α-cristobalite SiO2(101) with 4.9 single Si-OH groups per nm², etch step (*CH2)2(*O)SiF + HF(g) → (*CH2)(*O)SiF2 + *CH3 (HF breaking the Si-C back bond; CH2 in place of two of the site's O neighbours), A = 1.63 nm² per surface cell
functional: r2SCAN+rVV10
zero-point vibrational energy correction to the barrier from the adsorbed state: -0.10 eV
ZPE correction to the transition-state energy (vs. separated reactants): -0.03 eV
zero-point vibrational energy correction to the adsorption energy before reaction: 0.08 eV
reaction ZPE change, ΔZPE_rxn (product minus separated reactants): 0.12 eV

cubic Pt (Fm-3m), Ge on Pt's site at the top of the slip by 1/6[11-2] on (111)
functional: r2SCAN meta-GGA
remark: not checked against measurements
segregation energy at the site closest to the fault plane (negative = bound): -0.069 eV
change in fault energy per 1% of sites, estimated for a dilute random solid solution: -6.1 mJ/m²

[Ge(C2H4NO2)(OH)4]⁻ anion in water, octahedral, singlet, ligand bound by 1 amine N and 1 carboxyl O; ligand, in any protonation state: glycinate
functional: B3LYP-D4/C-PCM with no outer waters
length of the bond between Ge and the carboxyl O of the ligand: 2.033 Å
d(Ge–N_amine): 2.122 Å
minimum Ge–OH bond distance: 1.863 Å
longest Ge–OH bond length: 1.886 Å

Co + Sn system (two neutral atoms in free space), lowest of the calculated electronic states
functional: scalar-relativistic r2SCAN
energy of the next electron configuration found above the lowest at 1.8 Å separation: 0.64 eV
energy of the next electron configuration found above the lowest at 2 Å separation: 0.60 eV
energy of the next electron configuration found above the lowest at 2.2 Å separation: 0.41 eV

Si(100)-(2×1), with one Cl on each dimer atom, C atom (in C4H12HfO4; bonded to 3 H and O; one of 4 alike) of reacted Hf(OMe)4 (turned into C4H12Cl2HfO4 (with Cl2 from the slab, on Si)), coverage 0.85 per nm²
functional: PBEsol ΔSCF on r2SCAN+rVV10 geometries
remark: its lab check passed, but had no case like this; other products may be lower
C 1s core-level binding energy (CLBE, from the surface's pre-adsorption vacuum level, aligned to one measured peak): 291.67 eV

amorphous mixed oxide of indium, gallium and zinc in the atomic proportions 1:3:2, Ga atom (with a share of the trapped electrons; neighbours O at 1.88, 1.91 and 1.91 Å; nearest metal In at 2.60 Å; 4.47 Å from the defect) at interstitial H (charge -1; as a hydroxyl; nearest metals Zn at 2.4 Å, In at 2.7 Å, Ga at 2.7 Å, Zn at 2.7 Å and In at 2.8 Å)
functional: r2SCAN meta-GGA
remark: a learned potential made the glass; metals trap two of the electrons, and in HSE06 such forms are almost never as stable as charge +1; includes a lasting rearrangement of the glass
number of s electrons gained within the atom's sphere on introducing the defect: 0.11

bare copper(111), reaction HfCp(NMe2)3 → Hf(C5H5)(NMe2)2* + NMe2* (HfCp(NMe2)3 = (cyclopentadienyl)tris(dimethylamido)hafnium) at a full inhibitor layer of CF3COOH (bound by CF3COOH → C2O2F3* + ½ H2; 6.1 per nm²), 1.48 nm² supercell, gas pressure 10 Pa
functional: transition-state theory on optB88-vdW//r2SCAN+rVV10
remark: not checked against measurements; a lower path may exist; from a constrained structure, not a true saddle; the adsorbed precursor is ionized, so this holds only at about one per cell; the inhibitors move aside, over an unknown barrier; with estimated vibrations
log10 of the rate constant from the adsorbed state in s⁻¹ at 250 °C: -48.7

hydroxylated rutile SnO2(110), with 4.7 terminal OH and 4.7 bridging OH per nm², after replacing 9.3 OH per nm² by Cl, A = 1.29 nm² per surface cell
functional: r2SCAN+rVV10
remark: sensitive to the slab's thickness
number of severed backbonds in the slab cell: 0.0